MgBeO$_2$ (space group Pmc2$_1$) was studied in DFT-r2SCAN, where its volume equals 9.1 Å³ per atom. LaPtSbO6 (space group P312) was studied in HISS, where its theoretical band gap equals 5.26 eV.